Simulation summary

Formula	Space group	Method	Result
MnGe2Cl6	No. 12	r2SCAN+U+rVV10 shifted to the HSE06 gap	principal refractive index at 589 nm (axis inclined 30° to c) 2.10; real part of the refractive index at 589 nm with the electric field 27° off the a axis 2.19; refractive index along the b axis at 589 nm 2.24
WRb2Br4Cl2	No. 12	r2SCAN+U+rVV10	rubidium 4p occupation number per atom 6.0; band center ε_4p − E_VBM of occupied Rb states -9.84 eV; tungsten 5d occupation number per atom 4.3; bromine 4p occupation number per atom 5.5; band center ε_4p − E_VBM of occupied Br states -2.02 eV; chlorine 3p occupation number per atom 5.5
Y6AsS5	C2/m	r2SCAN meta-GGA	Bader volume averaged over Y sites 15.4 Å3; Bader volume averaged over As sites 31.6 Å3; Bader volume averaged over S sites 27.3 Å3
dhcp iron monohydride	No. 194	r2SCAN meta-GGA	small-sphere absorption in water over the 400–700 nm range 16 μm²/μm³; small-sphere absorption in water over the 700–1350 nm range 6.6 μm²/μm³